DD-r2SCANH gives tetragonal Cd2GeSe4 (#121) a theoretical bandgap energy of 2.7 eV.
HSE06 predicts that orthorhombic zinc cadmium telluride (Zn3CdTe4) (#38) has a theoretical bandgap energy of 1.9 eV.
HISS gives rhombohedral Pb4MgSe2Te3 (#160) a theoretical bandgap energy of 1.0 eV.
HSE06 predicts that trigonal sodium lithium titanium fluoride (NaLiTiF6) (#149) has a theoretical bandgap energy of 7.1 eV.
HSE12s predicts that tetragonal barium calcium bismuth oxide (Ba3Ca2Bi2O2) (#115) (fixed Sr3Ca2Bi2O2 cell) has a theoretical bandgap energy of 0.8 eV.
r2SCAN0 predicts that cubic magnesium aluminum selenide (MgAl2Se4) (#227) has a theoretical bandgap energy of 3.6 eV.
HSE03 gives orthorhombic hafnium monoboride (#63) a theoretical bandgap energy of 0.0 eV. As measured, HfB (cubic, Fm-3m) has a band gap of 0 eV (a metal, no gap).
HISS gives tetragonal AcAgOSe (#129) (+0.5% (110) biaxial strain) a theoretical bandgap energy of 2.4 eV.
HISS+SOC predicts that rhombohedral barium palladium copper silicide (BaPdCuSi) (#160) has a theoretical bandgap energy of 0.0 eV.
BEEF-vdW gives rhombohedral RbCd4P2As (#166) (+1.5% (0001) biaxial strain) a theoretical bandgap energy of 0.0 eV.
DD-RSH-CAM gives monoclinic magnesium zinc oxide (Mg2ZnO3) (#11) a theoretical bandgap energy of 6.7 eV.
optB88-vdW predicts that rhombohedral scandium nitride (Sc2N) (#166) has a theoretical bandgap energy of 0.0 eV.
HSE06+D3(BJ) gives monoclinic ScSbSe3 (#11) (uniaxially strained by -1% along [100]) a theoretical bandgap energy of 1.0 eV.
r2SCAN+rVV10 predicts that tetragonal niobium telluride (Nb3Te2) (#139) (+2% (001) biaxial strain) has a theoretical bandgap energy of 0.0 eV.
DD-PBE0 gives PbTi2SnO6 (Amm2) (+1.2% biaxial strain in the (001) plane) a theoretical bandgap energy of 2.5 eV.
LC-ωPBE gives cubic sodium auride (#225) a theoretical bandgap energy of 4.5 eV.
HSE06 predicts that monoclinic potassium bismuth oxide (KBiO2) (#15) has a theoretical bandgap energy of 2.7 eV.
HSE06 predicts that TiNbCoAl5 (P4/mmm) has a theoretical bandgap energy of 0.0 eV.
r2SCAN0 predicts that Zn2AlGaP2O2 (Pc) has a theoretical bandgap energy of 3.1 eV.
LDA gives orthorhombic Cd2HgZnSe3S (#25) a theoretical bandgap energy of 0.0 eV.
PBEsol gives GaAlNP (R3m) (+0.5% biaxial strain in the (0001) plane) a theoretical bandgap energy of 0.0 eV.
PBEsol gives tetragonal LiCdPTe4 (#82) a theoretical bandgap energy of 0.5 eV.
evGW@r2SCAN gives Li2H4O2BrI (Pmm2) (-0.5% uniaxial strain along [001]) a theoretical bandgap energy of 7.2 eV.
HISS gives Y6BiO12 (R-3) (-0.8% uniaxial strain along [0001]) a theoretical bandgap energy of 0.0 eV.
r2SCANh predicts that rhombohedral Cs4ZnAsP (#160) has a theoretical bandgap energy of 1.5 eV.
HSEsol predicts that cubic intermetallic TiNbMoCu (#216) (-1% (001) biaxial strain) has a theoretical bandgap energy of 0.0 eV.
GW (G0W0@HSE06) predicts that orthorhombic GaAlBP3 (#44) has a theoretical bandgap energy of 1.7 eV.
r2SCAN+D3(BJ) gives rhombohedral TiSHBr (#160) a theoretical bandgap energy of 1.2 eV.
QSGW predicts that rhombohedral calcium manganese fluoride (CaMnF6) (#166) has a theoretical bandgap energy of 8.5 eV.
evGW@r2SCAN gives Sc5Al3N8 (Pmmm) a theoretical bandgap energy of 1.6 eV.
rMS-RPBEl gives Y3Au2Ga (P4/mmm) a theoretical bandgap energy of 0.0 eV.
WC gives CsAgAsCl6 (C2) (+1% uniaxial strain along [001]) a theoretical bandgap energy of 0.0 eV.